ScGaInAlO6 in Cm by DFT (PBE) => calculated electronic band gap 2.6 eV
Heusler AlNi2Nb, (110)-oriented surface, film thickness 4.2 Å by r2SCAN meta-GGA => WF 4.5 eV
Hf5CN4 in R-3m, No. 166, neutral Hf vacancy (site 1 of 3), cell size N_atoms = 30 by r2SCAN meta-GGA => mean radial displacement of the defect's first coordination shell (positive outward) 0.117 Å, maximum atomic displacement in the host lattice 0.125 Å
vacancy-ordered double perovskite SnCs2Cl6, (111)-oriented surface, film thickness 12.4 Å by DFT-LDA (remark: doubtful: it includes the strain energy of another functional's geometry) => E_surf 0.1 J m⁻²